DFT results

## In (I-43d), (001) surface, 7.3 Å film
PET-OMat-S (machine-learned potential) results
surface energy γ: 0.33 J/m^2
observed: In (I4/mmm): mean surface energy = 0.6 J/m²

## BSb (F-43m), (110) surface, 7.4 Å film
vdW-DF-cx results
electron affinity χ: 4.65 eV

## TaNb3O10 (Pm)
GGA-PBEsol results
average volume per atom: 13.9 Å³/atom

## In4AlP3Sb2 (R3m), (010) surface, 4.3 Å film
GGA-PBEsol results
average nearest-neighbor distance: 2.500 Å
height difference between the highest and lowest nuclei in the film: 3.258 Å
minimum nearest-neighbour distance: 2.326 Å

## RbYCdAs2 (010) (Cmc21), film thickness 15.0 Å
PBE0@PBE results
IP: 4.16 eV

## CdZnO2 (P3m1), point defect N_O (next to 1 Cd and 3 Zn), 1 in every 18 substituted
GGA-PBEsol results
a-axis length: 3.378 Å
unit-cell edge length c: 5.628 Å
average of the 4 shortest interatomic distances from the doping site: 2.020 Å
ΔV/V (per-atom volumes): -0.200 %

## Al8P7As (R3m)
B3LYP results
calculated largest E_g near the Fermi energy: 2.643 eV
calculated ε(lowest unoccupied) − ε(highest occupied): 2.643 eV

## open-framework Si (Si24) (Cmcm), neutral Si vacancy (site 1 of 3), 36-atom cell, from the pure elements
MACE-MPA-0 (machine-learned potential) results
formation energy E_f: 2.47 eV

## Al3P2As (11-20) (P3m1), film thickness 5.9 Å
GGA-PBEsol results
surface energy γ: 0.97 J/m^2

## tolbachite (CuCl2), point defect Au_Cu, 25% Au doping
vdW-DF-cx results
remark: doubtful
net spin magnetization integrated over the cell: 0.046 μB

## TiCd (P4/nmm)
GGA-PBE results
remark: doubtful
average Fermi velocity: 3.728 10⁵ m/s

## Rb (Im-3m), K substituting for Rb, 1 in 32
MACE-MPA-0 (machine-learned potential) results
energy of substitution: 0.01 eV

## Mg3B2O6 (Pnnm)
HSE06@PBE results
calculated bandgap: 7.30 eV

## 2H-WTe2 (P63/mmc), sheet, 1 layer
rev-vdW-DF2 results
IP: 4.91 eV

## GaTeCl (Pnnm), sheet, 3 layers
r2SCAN+D3(BJ)-ATM results
IP: 6.82 eV

## Ni3Sn (P63/mmc), (0001) surface, 6.3 Å film
GGA-PBE results
remark: doubtful: it includes the strain energy of another functional's geometry
surface energy γ: 1.32 J/m^2

## InGaAl2Sb4 (P222)
r2SCAN meta-GGA results
remark: doubtful: it includes the strain energy of another functional's geometry
E_form: 0.06 eV per atom

## SnSb (100) (I-4m2), film thickness 14.9 Å
AM05 results
calculated bandgap: 0.00 eV
observed: bulk SnSb (phase not stated): band gap = 0 eV (a metal, no gap)

## Hf2Ti2AlN3 (P63/mmc), point defect As_N (next to 6 Hf), 16.7% As doping
SCAN results
electronic density of states near the Fermi level (within about 0.4 eV): 0.346 states/eV per atom

## Si2GeSn (P3m1), point defect P_Ge, 1 in every 9 substituted
GGA-PBE results
electronic density of states near the Fermi level (within about 0.4 eV): 0.159 states/eV per atom

## theta-Al2O3 (C2/m), neutral point defect Va_O (site 3 of 3), supercell of 30 atoms
GGA-PBEsol results
mean outward displacement of first-shell atoms from the defect site: -0.030 Å
largest displacement magnitude among host-lattice atoms: 0.201 Å

## W3MoO12 (P4), point defect N_O (site 6 of 6), 8.33% N doping
HSE06 hybrid DFT results
calculated largest E_g near the Fermi energy: 0.623 eV
calculated ε(lowest unoccupied) − ε(highest occupied): 0.623 eV
net spin magnetization integrated over the cell: 1 μB
max. atomic spin moment m_s: 0.551 μB

## GaAlSb2 (11-20) (R3m), film thickness 8.7 Å
AM05 results
remark: doubtful: it includes the strain energy of another functional's geometry
surface energy γ: 0.53 J/m^2

## Sn4GeSeTe4 (Cm), point defect Li_Sn (site 1 of 4), 25% Li doping
GGA-PBEsol results
a-axis length: 7.318 Å
unit-cell parameter b: 4.231 Å
unit-cell edge length c: 17.76 Å
average of the 6 shortest interatomic distances from the doping site: 2.915 Å
ΔV/V (per-atom volumes): -6.430 %